Computed values

monoclinic Rb3CeBi2S6 (space group C2/m) | r2SCAN+rVV10 | magnitude of the spin contribution to the cerium magnetic moment in the presence of SOC: 0.99 μB | total spin magnetic moment with spin-orbit coupling: 0.99 μB per formula unit
YbRu2 (space group P63/mmc) | DFT (r2SCAN) | magnitude of the spin contribution to the ytterbium magnetic moment in the presence of SOC: 0.26 μB | total spin magnetic moment with spin-orbit coupling: 0.90 μB per formula unit
orthorhombic NiRhPt (space group Cmcm) | DFT (r2SCAN) | magnitude of the spin contribution to the nickel magnetic moment in the presence of SOC: 1.02 μB | magnitude of the spin contribution to the rhodium magnetic moment in the presence of SOC: 0.79 μB | magnitude of the spin contribution to the platinum magnetic moment in the presence of SOC: 0.36 μB | total spin magnetic moment with spin-orbit coupling: 2.08 μB per formula unit
orthorhombic NaCoNp2O8 (space group Cmmm) | DFT (r2SCAN) | magnitude of the spin contribution to the cobalt magnetic moment in the presence of SOC: 2.83 μB | magnitude of the spin contribution to the neptunium magnetic moment in the presence of SOC: 0.88 μB | total spin magnetic moment with spin-orbit coupling: 5.80 μB per formula unit
trigonal PdCrIrO6 (space group P-31c) | DFT (r2SCAN) | magnitude of the spin contribution to the chromium magnetic moment in the presence of SOC: 1.89 μB | magnitude of the spin contribution to the iridium magnetic moment in the presence of SOC: 0.43 μB | total spin magnetic moment with spin-orbit coupling: 1.15 μB per formula unit
cubic MnIr3 (space group Pm-3m) | DFT (r2SCAN) | magnitude of the spin contribution to the manganese magnetic moment in the presence of SOC: 3.41 μB
orthorhombic Tl2InMoF6 (space group Pmmn) | r2SCAN+U | magnitude of the spin contribution to the molybdenum magnetic moment in the presence of SOC: 1.71 μB | total spin magnetic moment with spin-orbit coupling: 3.00 μB per formula unit
Pa2H2SeS (space group P-3m1) | DFT (r2SCAN) | magnitude of the spin contribution to the protactinium magnetic moment in the presence of SOC: 0.77 μB
cubic HgPaF6 (space group Fm-3m) | DFT (r2SCAN) | magnitude of the spin contribution to the mercury magnetic moment in the presence of SOC: 0.34 μB | total spin magnetic moment with spin-orbit coupling: 1.00 μB per formula unit
trigonal Ce3SbSe2 (space group P-3m1) | r2SCAN+rVV10 | magnitude of the spin contribution to the cerium magnetic moment in the presence of SOC: 1.07 μB | total spin magnetic moment with spin-orbit coupling: 3.57 μB per formula unit
Na4Np3VS8 (space group R-3m) | DFT (r2SCAN) | magnitude of the spin contribution to the neptunium magnetic moment in the presence of SOC: 3.23 μB | magnitude of the spin contribution to the vanadium magnetic moment in the presence of SOC: 2.45 μB | total spin magnetic moment with spin-orbit coupling: 7.61 μB per formula unit
orthorhombic Ti3Rh2Pt (space group Cmmm) | DFT (r2SCAN) | magnitude of the spin contribution to the titanium magnetic moment in the presence of SOC: 0.43 μB